DFT results

| formula | space group | system | method | remark | CBM depth below vacuum [eV] | lab value |
|---|---|---|---|---|---|---|
| (112̄0) LaYO₃ surface | P3m1 | 3.8 Å slab | PBE0@PBE | - | 0.9 | - |
| (101̄0) Sc₂AlN₃ surface | P3̄m1 | 5.4 Å slab | DFT-LDA | - | 3.6 | - |
| Bi₂GaSbS₆ | - | freestanding sheet | DFT-LDA | doubtful | 5.1 | - |
| wurtzite AlAs | P63mc | (10-10) surface, 10.4 Å film | WC | - | 3.9 | AlAs (F-43m): electron affinity 3.5 eV (300 K) |
| (100) AlGaAs₂ surface | P4̄m2 | 6.1 Å slab | DFT-LDA | - | 5.0 | - |
| PtSeTe | P3m1 | (11-20) surface, 3.9 Å film | r²SCAN | - | 4.0 | - |
| R8 Si | R-3 | (11-20) surface, 11.7 Å film, hydrogen-capped | GGA-PBEsol | - | 3.9 | - |
| BiNbC₂ | R3m | freestanding sheet, 1 ML | vdW-DF | doubtful | 4.9 | - |